DFT results

compound; method; calculated E_gap [eV]
GaTa2C MAX phase; r²SCAN; 0.0